DFT results

Calculations on the Sc adatom on Al-terminated L12 Al3Sc(110) (most stable bulk-truncated termination) with PBEsol (remark: the same calculation in r2SCAN missed its lab check on pure metals' adatoms; its lowest form is Sc on Al's site plus Al adatom) yield a migration barrier along [001] of 0.91 eV, a diffusion activation energy Q = E$_f$ + E$_m$ along [001], stoichiometric crystal at 300 °C of 1.74 eV, an E$_{TS}$ − E(unreconstructed defect) for migration along [001] of 0.91 eV, a diffusion barrier E$_m$ perpendicular to [001] of 0.92 eV, a sum of formation and migration energies for diffusion across [001], stoichiometric composition at 300 °C of 1.74 eV and a saddle-point energy for hopping across [001], referenced to the unreconstructed defect of 0.92 eV.

Calculations on interstitial oxygen in beta-silicon nitride (charge state -2, free-carrier scattering neglected, defect concentration 1 × 10²⁰ cm⁻³, directionally averaged) with r2SCAN + T-matrix and Boltzmann transport (remark: this method missed its lab check on dopants that give free carriers; the defect's scattering is probably a little low; this method makes the pure crystal's conductivity far too high) yield a lattice thermal conductivity at room temperature with defect scattering from force-constant changes only (defect mass neglected) of 128 W/(m·K).

Calculations on a Ga atom (bonded to 5 O at 1.82 to 2.22 Å) in amorphous In-Ga oxide (In:Ga = 1:1) (defect-free, quenched sample 2) with HSE06 on r2SCAN geometries (remark: such values missed their lab check; a learned potential made the glass; the sign means little, as η is near 1) yield a ⁷¹Ga NMR quadrupolar coupling parameter C_Q of -24.0 MHz.

With r²SCAN, we obtain for Na on Ta's site in amorphous Ru37Ta37N26 (mean over sites) (remark: not checked against measurements; a learned potential made the glass; only 2 sites gave a value) an E$_{sub}$ (vs. bulk Na and bulk Ta) of 2.13 eV.

With HSE06 ΔSCF on r2SCAN+rVV10 geometries, we obtain for an N atom (in C6H18HfN3OZn; bonded to 2 C and Hf; one of 2 alike) of the adsorbed product of the step Zn-O-H* + Hf(NMe2)4 → Zn-O-Hf(NMe2)3* + HNMe2 (earlier: ZnMe2 binds at O-H and loses Me as CH4, then H2O replaces the grafted group's Me with OH, releasing CH4) on α-cristobalite SiO2(101) with 4.9 single silanols per nm² (coverage 0.61 per nm²) (remark: its lab check passed, but had no case like this; the product may have lower forms) a binding energy E$_b$ of the nitrogen 1s level with respect to the vacuum level of the surface without adsorbates (calibrated to one measured line) of 403.71 eV.

Calculations on the perovskite polymorph of LaScO$_3$ (coherently strained (001) film, biaxial ε$_∥$ = -1%, P21/m symmetry, referred to pseudocubic axes with b ≥ a) with PBEsol on r2SCAN+rVV10 geometries (remark: not checked against measurements) yield an average BEC of La along a of 4.30 e, an average Born effective charge of La along the b axis of 3.98 e, a mean lanthanum Born dynamical charge along c of 4.33 e, an average BEC of Sc along a of 4.10 e, an average Born effective charge of Sc along the b axis of 4.06 e and a mean scandium Born dynamical charge along c of 4.01 e.

Calculations on the fluorine–vacancy complex (F$_{N}$–V$_{Ga}$) in gallium(III) nitride (charge +1, spin 1, about Cs symmetry, nucleus: Ga with 4 N at 1.93 to 1.95 Å, 1.93 Å from the atom with the most spin, mean of 2 alike) with HSE06 (remark: the ground state is unsure; the isotropic part lacks core polarization) yield a smallest-magnitude principal value of the ⁶⁹Ga hyperfine tensor of -50.0 MHz, a ⁶⁹Ga principal hyperfine coupling constant (second largest in magnitude) of -50.9 MHz and a principal value of A(⁶⁹Ga) with the greatest magnitude of -51.4 MHz.

With r2SCAN+rVV10//rev-vdW-DF2, we obtain for the dissociation of adsorbed MoF$_6$ into adsorbed MoF$_5$ and F on F-precovered Mo(110) (7.1 F atoms per nm²) (slab area 1.12 × 10⁻¹⁴ cm² per cell) (remark: the same calculation in rev-vdW-DF2 missed its lab check on clean surfaces' barriers; the layer rearranges into a higher form than its reference, and a lower one may exist; no saddle, as the path falls straight to the products; further bonds break past the saddle; the top lies below the separated reactants or products) a barrier along the proposed path, relative to the gas-phase reactant of -2.97 eV.

Calculations on AlCl adsorbed on the Rh (111) facet with detailed balance with unit sticking on r2SCAN+rVV10//rev-vdW-DF2 (remark: the same calculation in rev-vdW-DF2 missed its lab check on binding energies; the slab's lower magnetic state isn't used) yield a log10 of the rate constant for desorption in s⁻¹ at 200 °C of -24.6, a log10 of the rate constant for desorption in s⁻¹ at 300 °C of -17.6 and a log10 of the rate constant for desorption in s⁻¹ at 400 °C of -12.7.

Calculations on the decomposition of CH$_4$* to CH$_3$* + H* on the Al/Ni termination of NiAl(110) in the presence of preadsorbed aluminum (12.8 atoms/nm²) (slab area 0.94 × 10⁻¹⁴ cm² per cell) with RPBE//rev-vdW-DF2 (remark: not checked against measurements; the surface itself rearranges) yield a Δ$_r$E for separately adsorbed species of 0.21 eV.

Calculations on the nitrogen–nitrogen complex (N$_{O}$–N$_{O}$) in monoclinic hafnia (P2$_1$/c, No. 14) (charge +2, spin 1, on the O site with 3 Hf at a mean 2.08 Å and the O site with 3 Hf at a mean 2.08 Å, about C1 symmetry, nucleus: Hf with 6 O at 2.03 to 2.27 Å and 1 N at 2.33 Å, 3.11 Å from the atom with the most spin, mean of 2 alike) with HSE06 (remark: the isotropic part lacks core polarization) yield a principal component of A(¹⁷⁷Hf) with the smallest absolute value of 30.4 MHz, a hafnium-177 hyperfine interaction tensor eigenvalue with the middle absolute value of 30.6 MHz and a hafnium-177 hyperfine interaction tensor eigenvalue farthest from zero of 39.9 MHz.

Calculations on wurtzite BeO alloyed with Zn at 4.17% of the cation sites (stress-free, Be$_{46}$Zn$_2$O$_{48}$ SQS supercell, one configuration) with r2SCAN+rVV10 (remark: not checked against measurements) yield an electromechanical coupling factor kt² of 0.4 %.

With DD-RSH-CAM, we obtain for iridium replacing germanium in zinc blende GeSi a shortest Ir–Si bond length, q = +1 of 2.32 Å, a displacement of Ir from the lattice site in charge state +1 of 0.06 Å, a shortest Ir–Si bond length, q = 0 of 2.29 Å, a displacement of Ir from the lattice site in charge state 0 of 0.09 Å, a shortest Ir–Si bond length, q = -1 of 2.26 Å and a displacement of Ir from the lattice site in charge state -1 of 0.25 Å.

With PBE0-D3(BJ)/SMD//B3LYP-D4, we obtain for the aqueous cleavage of the Si-O bond of Si(OH)3-OAl(OH)3⁻ (a cluster model of a silicate of Al) by acid hydrolysis with H3O⁺ (associative pathway, 3 additional explicit waters, etchant concentration 1 mol/L) (remark: this method missed its lab check; in ωB97M-V/SMD it lies below a neighboring minimum, so is no barrier from that side; includes the metal's uptake of water; the metal may hold too few waters; forms with a further bridge, which can be much lower, were left out) a free energy of TS1 (Si–O formation with H transfer) relative to the isolated reactants at 25 °C of 41.6 kJ mol⁻¹ and a G$_{rel}$ of the 3rd TS (Si–O bond scission with H transfer, T = 25 °C, zero at isolated reactants) of 42.9 kJ mol⁻¹.

With r2SCAN+rVV10, we obtain for a supported Ru4 cluster on the bare (10$\bar{1}$0) facet of ZnO in the wurtzite (B4) structure (most favorable adsorption geometry found, cluster unreacted with the surface) (remark: this method missed its lab check; rests on an intact structure that is metastable against reacting with the surface; its magnetic state differs between methods) an energy per atom to break the cluster up completely into isolated adatoms on the surface of 1.62 eV, an E_(N−1) + E$_1$ − E$_N$ (adsorbed clusters and isolated adatom) of 2.03 eV and a reaction energy for dissociation into adsorbed fragments of 2 and 2 atoms of 2.13 eV.

Calculations on gaseous CoH(CO)3 (name: tricarbonylhydridocobalt) with B2GP-PLYP-D3(BJ)//ωB97X-D3(BJ) (remark: not checked against measurements; spin-contaminated) yield a vertical EA of 0.71 eV.